Computed values

formula; symmetry; case; functional; result
UIrSi3; I4mm, #107; neutral Si_Ir center, 25 atoms per supercell; optB86b-vdW; "DOS within ~0.4 eV of E_F 1.304 states/eV per atom; electron spin polarization in an energy window around E_F 52.37 %; net spin magnetic moment per cell 9.537 Bohr magnetons; maximum spin magnetic moment on a single atom 1.896 Bohr magnetons"
PtAgF4; Fmmm, #69; -; SOGGA; DOS within ~0.4 eV of E_F 1.021 states/eV per atom
Rh2Ga2Ge; P-3m1, #164; -; GGA-PBEsol; DOS within ~0.4 eV of E_F 0.516 states/eV per atom
MgSc2TaN4; P2/m; W substituting for Ta, 1 in 4; vdW-DF2; DOS within ~0.4 eV of E_F 0.192 states/eV per atom
ZrRh3Ge2; P6_3/mmc, #194; -; GGA-PBEsol; DOS within ~0.4 eV of E_F 0.356 states/eV per atom
Co4Ni2Cu; P3m1; Ag substituting for Ni (site 3 of 4), 8.33% Ag; r²SCAN; "DOS within ~0.4 eV of E_F 0.829 states/eV per atom; electron spin polarization in an energy window around E_F -67.35 %; net spin magnetic moment per cell 49.71 Bohr magnetons; maximum spin magnetic moment on a single atom 1.932 Bohr magnetons"
Y2PdAg; P4/mmm, #123; neutral Y_i center, 32 atoms per supercell; TASK; DOS within ~0.4 eV of E_F 0.581 states/eV per atom
SrPt2ZnIn; I-4m2, #119; Hg_Zn center, sublattice concentration 1/5; WC; DOS within ~0.4 eV of E_F 0.432 states/eV per atom